Calculated properties

Task: estimate the HSE06 hybrid DFT result for a substitutional sulfur impurity at the phosphorus site in MgP₂ in P4₃2₁2 (site multiplicity 8, Wyckoff letter b, coordinates 0.02, 0.02, 0.63) (remark: further charges may be stable).
Answer: (1+/1−) level relative to the valence band maximum 1.49 eV and (1+/1−) level's depth below the conduction band minimum 0.66 eV

Task: estimate the r2SCAN meta-GGA result for the (20-1) surface of Ti8S3 in C2/m (ending in TiS over Ti and, on the other side, ending in S over TiS).
Answer: mean E_surf 1.60 J/m^2 and isotropic part of the mean tensile surface stress 1.3 N/m

Q: What does r2SCAN meta-GGA give for a substitutional boron impurity at the aluminum site complexed with a substitutional germanium impurity at the aluminum site in w-AlN?
A: The lowest obtained energy ΔE_min at 4.37 Å defect spacing and charge +1, measured from the closest-pair configuration is 0.06 eV.

Q: What does r2SCAN+rVV10 with HSE06 band edges give for a substitutional iodine impurity at the selenium site in Rb₂Se₂ in P6̄2m (4h (1/3, 2/3, z) site with z = 0.2, growth conditions minimizing the defect formation energy) (remark: further charges may be stable)?
A: The E_form (EF at midgap) is 0.62 eV.

Task: estimate the r2SCAN+rVV10 with HSE06 band edges result for a native potassium interstitial in K₂GeAs₂ in Ibam.
Answer: (1+/0) level relative to the valence band maximum 1.41 eV and (1+/0) level's depth below the conduction band minimum 0.16 eV

Q: What does HSE06 hybrid DFT give for the (101̄0) face of KAs₄O₆(N₃) in P6/mmm (terminated by half a plane of O over 2 As, from the bulk band edges)?
A: The electron affinity χ is 1.41 eV.

Task: estimate the r2SCAN+U result for the BaMnIrO₆ (0001) surface in P312 (terminated by half a plane of Ba over 3 O).
Answer: tensile surface stress τ averaged over in-plane directions -0.5 N/m

Task: estimate the r2SCAN meta-GGA result for the Ca₂Cu₂Ga (011) surface in Immm (terminated by Ca over Cu).
Answer: tensile surface stress τ averaged over in-plane directions 0.5 N/m